First-principles data

| compound | space group | case | theory | nearest-neighbour W–O distance, charge state -1 [Å] | distance of the W atom from the lattice site, charge -1 [Å] |
|---|---|---|---|---|---|
| Al₂MgO₄ spinel | No. 227 | tungsten substituting for aluminum | DFT (r2SCAN) | 2.16 | 0.02 |